Simulation summary

compound  symmetry  case  method  calculated smallest direct gap [eV]  experiment
MgGaAlSeSTe2  P1  -  HISS  3.167  -
BaS  R3m  -  evGW0@PBEsol  3.917  BaS (phase not stated): smallest direct gap = 3.94 eV (2 K, at X)
orthorhombic BaGa2Se2Te2  Cccm  -  PBE0  2.672  -
Ga2Se2S  Cm  -4.5% biaxial strain in the (100) plane  PBE0+SOC  2.610  -